crystal, space group, functional, remark, bulk elastic modulus [GPa]
Pt2Ni3In4 intermetallic, P3m1, DFT-r2SCAN, -, 124
SrNi2Ga2 intermetallic, I4/mmm, DFT-PBEsol, -, 68
barium aluminum silver oxide Ba2AlAgO4, P4/mmm, SevenNet-0 (machine-learned potential), -, 78
CaLiBi intermetallic, P4/nmm, PET-OMat-S (machine-learned potential), -, 31
CoAgSn6 intermetallic, R-3, DFT-r2SCAN, -, 61
ordered Ag3OCl0.5Br0.5, Cmmm, MACE-MPA-0 (machine-learned potential), doubtful, 60
MgCd2ZnTe4, P3m1, PET-OMAD-S (machine-learned potential), -, 40
Ba2Mg6Si2Ge, Imm2, PET-OMat-S (machine-learned potential), -, 40